## Zn₄SnSiO₈ (space group No. 82)
r2SCAN meta-GGA results
total (electronic + ionic) dielectric constant: 11.5

## Hf₂CoZnGe₂ (space group No. 156)
HISS+SOC results
calculated band-gap energy: 0.00 eV